Calculated properties

| formula | symmetry | system | functional | maximum long-time d-shell magnetic moment in the paramagnetic phase [μB] | maximum short-time (τ = 0) d-shell moment [μB] | quasiparticle mass renormalisation |
|---|---|---|---|---|---|---|
| perovskite GdNiO3 | Pnma, orthorhombic | (100) face, 10.9 Å film | PBEsol+DMFT | 0.804 | 1.382 | 4.967 |